Simulation summary

r2SCAN+rVV10 predicts that tris(dimethylamino)(methyl)silane adsorbed on methylated amorphous SiO<sub>2</sub> with 2.8 × 10¹⁴ Si-CH<sub>3</sub>/cm² and 1.4 × 10¹⁴ OH/cm² (SiOCH model) (cell footprint 1.45 nm²) (remark: not checked against measurements; one patch of a glass that a learned potential made; the slab may have a lower form) has a molecular adsorption energy (negative if bound) of -0.90 eV. r²SCAN gives a Zn atom (bonded to 3 O; to 4 O without the defect; 3.36 Å from the defect) at interstitial H (charge -1; as a hydroxyl; nearest metals Ga at 2.4 Å, Zn at 2.6 Å, In at 2.8 Å, Zn at 3.3 Å and Zn at 3.4 Å) in reduced-density amorphous InGaZnO<sub>4</sub> (ρ = 4.75 g cm⁻³) (remark: such values missed their lab check; a learned potential made the glass; metals trap two of the electrons, and in HSE06 such forms are almost never as stable as charge +1; includes a lasting rearrangement of the glass) a C_Q(⁶⁷Zn) of 48.0 MHz and an electric field gradient asymmetry parameter of 0.51. HISS gives a vacancy complexed with a substitutional Sn impurity (V<sub>Si</sub>–Sn<sub>Si</sub>) in Si (elemental silicon) (spin state with total moment 1 μB for defect charge -1 and 0 μB for defect charge -2) (remark: it has rearranged away from the named sites; such values missed their lab check) a ΔE<sub>rel</sub> at q = -1, initial geometry q = -2 of 0.06 eV, a Huang–Rhys factor in charge state -1, starting from the geometry of charge state -2 of 2.3, an effective mode energy in charge state -1, one-dimensional -1/-2 configuration coordinate of 26 meV, a ΔE<sub>rel</sub> at q = -2, initial geometry q = -1 of 0.06 eV, a Huang–Rhys factor in charge state -2, starting from the geometry of charge state -1 of 2.3 and an effective mode energy in charge state -2, one-dimensional -1/-2 configuration coordinate of 27 meV. r²SCAN gives an O atom (bonded to 1 In and 3 Zn; 3.63 Å from the defect) at an O vacancy (charge +2; the missing O was bonded to 2 In and 2 Zn; nearest metals In at 2.2 Å, Zn at 2.3 Å, Zn at 2.4 Å, In at 2.6 Å and Zn at 3.4 Å) in amorphous In-Zn oxide (In:Zn = 1:2) (remark: not checked against measurements; a learned potential made the glass; includes a lasting rearrangement of the glass; without the cell's charged background, about 0.2 eV higher per unit of positive charge; with the core hole its sign may differ) an initial-state contribution to the O 1s binding energy shift from the average over O atoms in the defect-free film of 0.65 eV and an O 1s binding energy shift in the initial-state approximation, relative to the same atom without the defect of 0.28 eV. r2SCAN on HSE06 geometries predicts that N at the O position complexed with C at the Al position (N<sub>O</sub>–C<sub>Al</sub>) in alpha-aluminum(III) oxide [R-3c] (charge +1, spin 1/2, about C1 symmetry, nucleus: N with 1 C at 1.33 Å and 2 Al at 2.05 to 2.13 Å, part of the defect and with the most spin) (remark: this charge is never the stable one; in a test radical the isotropic part was over 25% off the all-electron value) has an a<sub>iso</sub>(¹⁴N) of 44.3 MHz and a dipolar hyperfine coupling T of ¹⁴N (A∥ = A<sub>iso</sub> + 2T) of 30.8 MHz. rev-vdW-DF2 gives Ru(CO)<sub>3</sub> on the Ru/Si-terminated CsCl-type RuSi(110) surface (remark: this method missed its lab check) a reaction energy to form it from solid ruthenium and gaseous CH<sub>4</sub>, H<sub>2</sub>O and H<sub>2</sub> of 4.31 eV. PBE0-D3(BJ)/SMD//B3LYP-D4 with no outer waters gives the replacement of H<sub>2</sub>O in [ScF<sub>3</sub>(H<sub>2</sub>O)<sub>3</sub>] by F⁻ to form [ScF<sub>4</sub>(H<sub>2</sub>O)<sub>2</sub>]⁻ in aqueous solution (remark: the same calculation in ωB97M-V/SMD missed its lab check; the method's mean absolute error on like measurements is 8.8 log units) a binding constant expressed as log10 K at 25 °C of 14.6. r2SCAN+rVV10 predicts that a free-standing (100) film of 2 cation layers cut from polar orthorhombic (Pca21) Hf0.5Zr0.5O2 (polar axis c, Hf and Zr in alternate planes, bare, faces named by its polarization as cut) (remark: not checked against measurements; the film left that phase as it relaxed, and what it became depends on the search) has an interplanar spacing of cation planes 1 and 2, indexed from the surface the polarization points toward of 2.684 Å. harmonic transition-state theory on RPBE//rev-vdW-DF2 predicts that CH<sub>2</sub>OH_ads → CHOH_ads + H_ads on silicon-terminated Mo<sub>5</sub>Si<sub>3</sub>(110) (remark: the barrier may be too low, as DFT didn't follow the whole path) has a log10(k<sub>f</sub>/s⁻¹) at 200 °C of 8.7, a log10(k<sub>f</sub>/s⁻¹) at 300 °C of 9.5, a log10(k<sub>f</sub>/s⁻¹) at 400 °C of 10.1 and a log10 k<sub>b</sub> (s⁻¹ per site, unit coverages) at 300 °C of 9.4. PBEsol gives Cl at the Σ5 (310)[001] symmetric tilt grain boundary in fcc Ir (with 1.07 solute atoms per square nanometre) (remark: the same calculation in r2SCAN missed its lab check) a segregation energy at the most favorable segregation site, referenced to the lowest-energy bulk Ir site (negative means segregation is favorable) of -2.13 eV. HSE06 on r2SCAN geometries predicts that a Zn atom (bonded to 3 O; 3.40 Å from the defect) at an O vacancy holding one H (charge -1; as H on metal; the missing O was bonded to 3 In and 1 Zn; nearest metals Zn at 1.9 Å, In at 2.2 Å, In at 2.2 Å, In at 2.8 Å and Zn at 3.5 Å) in amorphous In-Ga-Zn-O (In:Ga:Zn = 2:1:1) (remark: such values missed their lab check; a learned potential made the glass; it may ionize in a larger cell; metals trap two of the electrons, and in HSE06 such forms are almost never as stable as charge +1) has a C_Q(⁶⁷Zn) of 57.8 MHz. LAK on r2SCAN geometries gives an O atom (bonded to 1 In, 1 Ga and 1 Zn; to 2 In, 1 Ga and 1 Zn without the defect; 3.47 Å from the defect) at interstitial H (charge -1; as a hydroxyl; nearest metals Zn at 2.4 Å, Zn at 2.7 Å, In at 2.7 Å, In at 2.7 Å and In at 2.8 Å) in amorphous In-Ga-Zn oxide (In:Ga:Zn = 1:3:6) (remark: such values missed their lab check; a learned potential made the glass; metals trap two of the electrons, and in HSE06 such forms are almost never as stable as charge +1; includes a lasting rearrangement of the glass) a ¹⁷O quadrupolar coupling constant C_Q of 4.08 MHz. ωB97M-V/SMD//B3LYP-D4 predicts that the hydrolysis of SiF<sub>3</sub>-OSi(NH<sub>2</sub>)<sub>3</sub> (a SiON cluster model) at the Si-O bond by liquid water (+3 explicit H2O, pure H2O, associative) (remark: this method missed its lab check; a lower path may exist) has a gas-phase electronic contribution to ΔG‡ at 25 °C of 57.3 kJ/mol, an implicit solvation contribution to the free energy barrier at 25 °C of 13.4 kJ/mol, a contribution of the zero-point energy change to the free energy of activation at 25 °C of -16.4 kJ/mol, a thermal contribution to the activation enthalpy (excluding zero-point energy) at 25 °C of -2.2 kJ/mol and an entropy term (-TΔS) of the free energy barrier at 25 °C of 4.5 kJ/mol. LDA on r2SCAN geometries gives the SESF on the (111) plane of AuCu<sub>3</sub> [Pm-3m] (two-layer fault, R = 1/3[-1-12] per layer) (remark: the same calculation in r2SCAN missed its lab check) a fault energy per unit area of 52.6 mJ/m². r2SCAN+rVV10 predicts that atomic O adsorbed on fluorinated wurtzite ZnO(10-10), with 11.9 F per nm² (coverage of 0.75 nm⁻²) (remark: the surface is metastable, as it has a lower form; a bond of the surface opens) has a net Bader charge of the adsorbate of -0.71 e, a vacuum level shift ΔE<sub>vac</sub> due to adsorption of -0.08 eV and an absolute Hirshfeld spin moment of the adsorbate of 0.00 μ_B. r2SCAN-D4//ωB97X-D3(BJ) predicts that the gas-phase dissociative electron attachment e⁻ + MoMeCl3 → MoCl3⁻ + CH3 (remark: not checked against measurements) has a thermochemical reaction threshold ΔE(0 K) of -0.01 eV. CCSD(T)//ωB97X-D3(BJ) gives the gas-phase dissociation nPrCHO → CH3CH2CHCHO + H (parent molecule: butanal) (remark: not checked against measurements) a D_0 of 3.85 eV. r2SCAN+rVV10 on rev-vdW-DF2 geometries predicts that an ordered monolayer of the sulfonic acid C4H10O3S (R-SO3H → RSO3* + ½ H2, R = butyl) on bare Co(0001) substrate (4.76 molecules/nm², 1 per cell) (remark: this kind of calculation missed its lab check; such changes were mostly too negative) has a work function shift relative to the uncoated surface of -0.78 eV. rev-vdW-DF2//r2SCAN+rVV10 predicts that SiF4 adsorbed on β-Si3N4(0001) with 6.0 OH and 6.0 NH per nm² (coverage 0.67 per nm², intact) (remark: not checked against measurements; the surface is metastable, as it has a lower form) has an E<sub>slab</sub>+ads − E<sub>slab</sub> − E<sub>ads</sub>,free of -0.26 eV. ωB97M-V/SMD//B3LYP-D4 with 12 explicit outer waters predicts that the aqueous half-reaction [VF(H2O)5]²⁺ + e⁻ ⇌ [VF(H2O)5]⁺ (remark: the method's mean absolute error on like measurements is 0.19 V) has an E°_red (vs. SHE) of -0.27 V. scalar-relativistic r2SCAN predicts that a two-atom system of uncharged Si and Pt in free space (in the lowest electronic state located) has a splitting between the two lowest-energy electron configurations found (R = 1 Å) of 0.43 eV, a splitting between the two lowest-energy electron configurations found (R = 1.1 Å) of 0.78 eV, a splitting between the two lowest-energy electron configurations found (R = 1.2 Å) of 0.20 eV and a splitting between the two lowest-energy electron configurations found (R = 1.3 Å) of 0.81 eV. r²SCAN gives the hcp Ru(0001) / B20 CoSi(001) junction (listed from the bottom up, matched at 15:5 surface cells, strained by up to 1.2%, each crystal's close-packed rows turned from the last one's by 3°) (remark: an idealized interface) a Bader charge transfer per unit area, bottom Ru (positive when this Ru donates electrons) of -1.5 e/nm² and an upper-CoSi net Bader charge per unit area of 1.5 e/nm². r2SCAN+rVV10 predicts that a free-standing (001) slab of nonpolar orthorhombic (Pbcn) ZrO<sub>2</sub> with 4 cation layers (clean slab, indexed to a 5.0 × 5.6 × 5.2 Å bulk cell) (remark: this method missed its lab check; the Pbcn crystal isn't quite a minimum; the film left that phase as it relaxed, and what it became depends on the search) has a deviation of the cation interplanar spacing d_1,2 from its bulk value (planes indexed from the surface, averaged over the two film surfaces) of 6.5 % and a deviation of the cation interplanar spacing d_2,3 from its bulk value (planes indexed from the surface, averaged over the two film surfaces) of 5.4 %. B2GP-PLYP-D3(BJ)//ωB97X-D3(BJ) predicts that the gas-phase dissociative ionization e⁻ + Mo(NtBu)F → MoF + NtBu⁺ (rearranged) + 2 e⁻ (remark: not checked against measurements) has a thermochemical reaction threshold ΔE(0 K) of 11.14 eV.